{"compound": "dissociation of adsorbed TiHCl into adsorbed TiCl and H on the N/Ti-terminated TiN(100) surface", "method": "rev-vdW-DF2", "remark": "the saddle has no imaginary mode on a rigid slab", "breaking Ti-H bond distance at the TS [angstrom]": 4.16, "net atomic Bader charges summed over the adsorbate in the transition state [e]": -0.21, "ZPE correction to the forward barrier [eV]": -0.04}
{"compound": "the reaction TiHCl3* + H* → TiCl3* + H2* on Al-terminated Al3Ti(110)", "method": "rev-vdW-DF2", "remark": "the saddle is only one stage's, and another may be higher; DFT didn't follow the whole path", "breaking Ti-H bond distance at the TS [angstrom]": 1.82, "transition-state H–H distance for the bond being formed [angstrom]": 1.25, "magnitude of the imaginary vibrational wavenumber at the saddle point, slab kept rigid [1/cm]": 589, "net atomic Bader charges summed over the adsorbate in the transition state [e]": -1.69, "ZPE correction to the forward barrier [eV]": -0.05}
{"compound": "TiH(CH3)Cl2* -> Ti(CH3)Cl2* + H* on γ-TiAl(110) with Al termination", "method": "rev-vdW-DF2", "breaking Ti-H bond distance at the TS [angstrom]": 2.47, "magnitude of the imaginary vibrational wavenumber at the saddle point, slab kept rigid [1/cm]": 460, "net atomic Bader charges summed over the adsorbate in the transition state [e]": -1.71, "ZPE correction to the forward barrier [eV]": -0.08}